Simulation summary

HfSn4O6 (space group #114) was studied in DFT (r2SCAN), where its modulus of rigidity equals 15 GPa and its Young's modulus equals 39 GPa.
LaSnGe (space group Cmcm) was studied in DFT (r2SCAN), where its modulus of rigidity equals 37 GPa and its Young's modulus equals 92 GPa.
NaLiTe (space group Pnma) was studied in r²SCAN+rVV10, where its modulus of rigidity equals 17 GPa and its Young's modulus equals 43 GPa.
CoPtN (space group #123) was studied in DFT (r2SCAN), where its modulus of rigidity equals 66 GPa and its Young's modulus equals 182 GPa.
Within DFT (r2SCAN), Nb3As (space group Pm-3n) is found to have a modulus of rigidity of 90.9 GPa and a Young's modulus of 235 GPa.
Zr3O3N2 (space group #63) was studied in DFT (r2SCAN), where its modulus of rigidity equals 74 GPa and its Young's modulus equals 196 GPa.
Within DFT (r2SCAN), Ti9O2N8 (space group C2/m) is found to have a modulus of rigidity of 172 GPa and a Young's modulus of 423 GPa.
Within DFT (r2SCAN), Gd2NH3 (space group #224) is found to have a modulus of rigidity of 63 GPa and a Young's modulus of 156 GPa.
Within DFT (r2SCAN), ScTiCN (space group #123) is found to have a modulus of rigidity of 185 GPa and a Young's modulus of 438 GPa.
Within DFT (r2SCAN), Ti2VC3 (space group #71) is found to have a modulus of rigidity of 210 GPa and a Young's modulus of 505 GPa.
Na2Ge2O3 (space group #199) was studied in DFT (r2SCAN), where its modulus of rigidity equals 28 GPa and its Young's modulus equals 68 GPa.
rubidium bichromate (space group #15) was studied in DFT (r2SCAN), where its modulus of rigidity equals 9 GPa and its Young's modulus equals 24 GPa.
KSm3Ni2Cu6Si6As2 (space group #115) was studied in DFT (r2SCAN), where its modulus of rigidity equals 48 GPa and its Young's modulus equals 116 GPa.
Rb2CuAlAs2 (space group Ibam) was studied in r²SCAN+rVV10, where its modulus of rigidity equals 17 GPa and its Young's modulus equals 42 GPa.
Within DFT (r2SCAN), Hf3O (space group #65) is found to have a modulus of rigidity of 95 GPa and a Young's modulus of 236 GPa.
Nb3As2S2 (space group #194) was studied in DFT (r2SCAN), where its modulus of rigidity equals 36 GPa and its Young's modulus equals 90 GPa.